DFT results

According to r²SCAN+rVV10, K<sub>2</sub>LiMgCl<sub>5</sub> [Cmc2<sub>1</sub>] has a principal EFG component V<sub>zz</sub> at the Li site of 0.124 ×10²¹ V/m², a Li-site field-gradient asymmetry parameter of 0.74, an absolute value of eQV_zz/h at the lithium nucleus of 0.120 MHz, a highest NQR transition frequency for Li of 0.065 MHz, a principal EFG component V<sub>zz</sub> at the Mg site of -1.20 ×10²¹ V/m² and a Mg-site field-gradient asymmetry parameter of 0.56.
According to r²SCAN+rVV10, Rb3GdBr2Cl4 [C2] has a principal EFG component V<sub>zz</sub> at the Gd site of -4.36 ×10²¹ V/m², a Gd-site field-gradient asymmetry parameter of 0.13, an absolute value of eQV_zz/h at the gadolinium nucleus of 134 MHz, a highest NQR transition frequency for Gd of 67.1 MHz, a principal EFG component V<sub>zz</sub> at the Br site of 6.19 ×10²¹ V/m² and a Br-site field-gradient asymmetry parameter of 0.42.
At the r²SCAN+rVV10 level, Sr<sub>3</sub>La<sub>3</sub>YTe<sub>8</sub> [R-3m] shows a principal EFG component V<sub>zz</sub> at the Sr site of -0.71 ×10²¹ V/m², a Sr-site field-gradient asymmetry parameter of 0.09, an absolute value of eQV_zz/h at the strontium nucleus of 5.23 MHz, a highest NQR transition frequency for Sr of 0.871 MHz, a principal EFG component V<sub>zz</sub> at the La site of 1.17 ×10²¹ V/m² and a La-site field-gradient asymmetry parameter of 0.79.
At the r2SCAN meta-GGA level, TaRhIrGa [I-4m2] shows a principal EFG component V<sub>zz</sub> at the Ta site of -8.84 ×10²¹ V/m², a Ta-site field-gradient asymmetry parameter of 0.00, an absolute value of eQV_zz/h at the tantalum nucleus of 678 MHz, a highest NQR transition frequency for Ta of 145 MHz, a principal EFG component V<sub>zz</sub> at the Rh site of -2.57 ×10²¹ V/m² and a Rh-site field-gradient asymmetry parameter of 0.00.
At the r²SCAN+rVV10 level, BiSnBS<sub>4</sub> [P2<sub>1</sub>] shows a principal EFG component V<sub>zz</sub> at the Bi site of -29.9 ×10²¹ V/m², a Bi-site field-gradient asymmetry parameter of 0.47, an absolute value of eQV_zz/h at the bismuth nucleus of 305 MHz, a highest NQR transition frequency for Bi of 50.0 MHz, a principal EFG component V<sub>zz</sub> at the Sn site of -12.6 ×10²¹ V/m² and a Sn-site field-gradient asymmetry parameter of 0.22.
According to r2SCAN meta-GGA, Sc<sub>5</sub>Ge<sub>3</sub>S [P6<sub>3</sub>/mcm] has a principal EFG component V<sub>zz</sub> at the Ge site of 8.32 ×10²¹ V/m², a Ge-site field-gradient asymmetry parameter of 0.04, an absolute value of eQV_zz/h at the germanium nucleus of 39.4 MHz, a highest NQR transition frequency for Ge of 6.57 MHz, a principal EFG component V<sub>zz</sub> at the S site of -1.86 ×10²¹ V/m² and a S-site field-gradient asymmetry parameter of 0.00.
At the r²SCAN+rVV10 level, Cs<sub>3</sub>TeF [Pm-3m] shows a principal EFG component V<sub>zz</sub> at the Cs site of -6.99 ×10²¹ V/m², a Cs-site field-gradient asymmetry parameter of 0.00, an absolute value of eQV_zz/h at the cesium nucleus of 0.580 MHz, a highest NQR transition frequency for Cs of 0.124 MHz, a principal EFG component V<sub>zz</sub> at the Te site of 0.00 ×10²¹ V/m² and a principal EFG component V<sub>zz</sub> at the F site of 0.00 ×10²¹ V/m².
At the r2SCAN meta-GGA level, BaCa<sub>2</sub>Mg<sub>2</sub>Sn<sub>2</sub> [R-3m] shows a principal EFG component V<sub>zz</sub> at the Ba site of -1.32 ×10²¹ V/m², a Ba-site field-gradient asymmetry parameter of 0.00, an absolute value of eQV_zz/h at the barium nucleus of 7.56 MHz, a highest NQR transition frequency for Ba of 3.78 MHz, a principal EFG component V<sub>zz</sub> at the Ca site of -0.50 ×10²¹ V/m² and a Ca-site field-gradient asymmetry parameter of 0.00.
At the r²SCAN+rVV10 level, TaNb2Se6 [C2/m] shows a principal EFG component V<sub>zz</sub> at the Ta site of -16.8 ×10²¹ V/m², a Ta-site field-gradient asymmetry parameter of 0.21, an absolute value of eQV_zz/h at the tantalum nucleus of 1291 MHz, a highest NQR transition frequency for Ta of 275 MHz, a principal EFG component V<sub>zz</sub> at the Nb site of -6.96 ×10²¹ V/m² and a Nb-site field-gradient asymmetry parameter of 0.30.
According to r2SCAN meta-GGA, La<sub>2</sub>RhPtSi<sub>4</sub> [Amm2] has a principal EFG component V<sub>zz</sub> at the Rh site of -4.63 ×10²¹ V/m² and a Rh-site field-gradient asymmetry parameter of 0.03.
At the r2SCAN meta-GGA level, Yb<sub>2</sub>AlGe<sub>3</sub> [Pnma] shows a principal EFG component V<sub>zz</sub> at the Al site of 1.09 ×10²¹ V/m², an Al-site field-gradient asymmetry parameter of 0.00, an absolute value of eQV_zz/h at the aluminum nucleus of 3.85 MHz and a highest NQR transition frequency for Al of 1.15 MHz.
According to r2SCAN meta-GGA, BaAg<sub>2</sub>GeS<sub>4</sub> [I-42m] has a principal EFG component V<sub>zz</sub> at the Ge site of 1.11 ×10²¹ V/m², a Ge-site field-gradient asymmetry parameter of 0.00, an absolute value of eQV_zz/h at the germanium nucleus of 5.26 MHz, a highest NQR transition frequency for Ge of 0.876 MHz, a principal EFG component V<sub>zz</sub> at the S site of 12.6 ×10²¹ V/m² and a S-site field-gradient asymmetry parameter of 0.67.
According to r2SCAN meta-GGA, CaAuZnAl<sub>2</sub> [I4mm] has a principal EFG component V<sub>zz</sub> at the Ca site of 1.66 ×10²¹ V/m², a Ca-site field-gradient asymmetry parameter of 0.00, an absolute value of eQV_zz/h at the calcium nucleus of 1.64 MHz, a highest NQR transition frequency for Ca of 0.351 MHz, a principal EFG component V<sub>zz</sub> at the Zn site of -1.65 ×10²¹ V/m² and a Zn-site field-gradient asymmetry parameter of 0.00.
At the r2SCAN meta-GGA level, CuBeCr4S8 [F-43m] shows a principal EFG component V<sub>zz</sub> at the Cu site of 0.00 ×10²¹ V/m², a principal EFG component V<sub>zz</sub> at the Be site of 0.00 ×10²¹ V/m², a principal EFG component V<sub>zz</sub> at the Cr site of -0.47 ×10²¹ V/m², a Cr-site field-gradient asymmetry parameter of 0.00, an absolute value of eQV_zz/h at the chromium nucleus of 1.70 MHz and a highest NQR transition frequency for Cr of 0.852 MHz.
At the r²SCAN+rVV10 level, C<sub>4</sub>H<sub>7</sub>KO<sub>6</sub> [Cc] shows a principal EFG component V<sub>zz</sub> at the K site of 1.45 ×10²¹ V/m², a K-site field-gradient asymmetry parameter of 0.97, an absolute value of eQV_zz/h at the potassium nucleus of 2.12 MHz and a highest NQR transition frequency for K of 1.21 MHz.
At the r²SCAN+U+rVV10 level, Pb2MnSnBr8 [P2/m] shows a principal EFG component V<sub>zz</sub> at the Sn site of 3.03 ×10²¹ V/m² and a Sn-site field-gradient asymmetry parameter of 0.64.